Computed values

* Ca2 Mo3 O8 (space group P-1): r2SCAN+U elastic constant (C24) 2.3 GPa, elastic constant (C25) 13.7 GPa, elastic constant (C26) -5.9 GPa, elastic constant (C34) 5.6 GPa, elastic constant (C35) -4.6 GPa, elastic constant (C36) -0.5 GPa
* Cu4 Ga4 Zr3 (space group Immm): r2SCAN meta-GGA elastic constant (C11) 230 GPa, elastic constant (C12) 109 GPa, elastic constant (C13) 73.0 GPa, elastic constant (C22) 201 GPa, elastic constant (C23) 85.8 GPa, elastic constant (C33) 251 GPa
* Ag2 Pd5 V1 (space group I4/mmm): r2SCAN meta-GGA elastic constant (C11) 208 GPa, elastic constant (C12) 127 GPa, elastic constant (C13) 137 GPa, elastic constant (C33) 197 GPa, elastic constant (C44) 78.6 GPa, elastic constant (C66) 81.8 GPa
* C6 Cr2 Mn21 (space group P1): r2SCAN meta-GGA elastic constant (C24) -3.1 GPa, elastic constant (C25) 3.8 GPa, elastic constant (C26) -4.4 GPa, elastic constant (C34) 0.2 GPa, elastic constant (C35) 2.3 GPa, elastic constant (C36) -1.1 GPa
* O1 Sr3 Te2 (space group C2/c): r2SCAN+rVV10 elastic constant (C44) 24.3 GPa, elastic constant (C55) 22.2 GPa, elastic constant (C66) 14.0 GPa, elastic constant (C15) -3.6 GPa, elastic constant (C25) 1.5 GPa, elastic constant (C35) -1.3 GPa
* Ca2 Hf1 O6 V1 (space group C2/m): r2SCAN+U elastic constant (C11) 315 GPa, elastic constant (C12) 92.9 GPa, elastic constant (C13) 141 GPa, elastic constant (C22) 302 GPa, elastic constant (C23) 118 GPa, elastic constant (C33) 322 GPa
* Cu3 Li1 Se4 Ti1 (space group P-43m): r2SCAN meta-GGA elastic constant (C11) 83.1 GPa, elastic constant (C12) 32.0 GPa, elastic constant (C44) 20.2 GPa
* Ru1 Si2 Sr1 (space group P21/m): r2SCAN meta-GGA elastic constant (C46) -5.4 GPa
* As1 Ge1 Ir1 (space group P21/c): r2SCAN meta-GGA elastic constant (C11) 277 GPa, elastic constant (C12) 48.8 GPa, elastic constant (C13) 105 GPa, elastic constant (C22) 388 GPa, elastic constant (C23) 116 GPa, elastic constant (C33) 322 GPa
* Y2Co3Si5 (space group C2/c): r2SCAN meta-GGA elastic constant (C44) 100 GPa, elastic constant (C55) 87.1 GPa, elastic constant (C66) 114 GPa, elastic constant (C15) 9.0 GPa, elastic constant (C25) 0.5 GPa, elastic constant (C35) 3.5 GPa
* C2H6O6P2Pu (space group P21/c): r2SCAN+rVV10 elastic constant (C46) -4.4 GPa
* NbW2 (space group Fmmm): r2SCAN meta-GGA elastic constant (C11) 457 GPa, elastic constant (C12) 172 GPa, elastic constant (C13) 175 GPa, elastic constant (C22) 408 GPa, elastic constant (C23) 218 GPa, elastic constant (C33) 409 GPa
* L12 HoAl3: r2SCAN meta-GGA elastic constant (C11) 181 GPa, elastic constant (C12) 37.5 GPa, elastic constant (C44) 73.1 GPa
* C24H48N2O2 (space group P-1): r2SCAN+rVV10 elastic constant (C24) -4.0 GPa, elastic constant (C25) -0.8 GPa, elastic constant (C26) -3.4 GPa, elastic constant (C34) -2.5 GPa, elastic constant (C35) 2.4 GPa, elastic constant (C36) -0.8 GPa
* Ca2AgZn7 (space group P-4m2): r2SCAN meta-GGA elastic constant (C11) 72.0 GPa, elastic constant (C12) 47.4 GPa, elastic constant (C13) 61.8 GPa, elastic constant (C33) 82.5 GPa, elastic constant (C44) 25.9 GPa, elastic constant (C66) 26.2 GPa
* Mg2 O4 Pd1 (space group Cmmm): r2SCAN meta-GGA elastic constant (C11) 207 GPa, elastic constant (C12) 65.2 GPa, elastic constant (C13) 43.1 GPa, elastic constant (C22) 242 GPa, elastic constant (C23) 66.0 GPa, elastic constant (C33) 330 GPa